## Hf₃Pd₄Ge₂Si₂ [C2/m], neutral Si-on-Pd antisite (Si_Pd), 33-atom simulation cell
vdW-DF-C09 results
density of electronic states g(E) within roughly 0.4 eV on either side of the Fermi level: 0.393 states/eV per atom

## HgHI [P1], sheet, 2 layers
r²SCAN+D3(BJ) results
m_e*: 0.34 m_0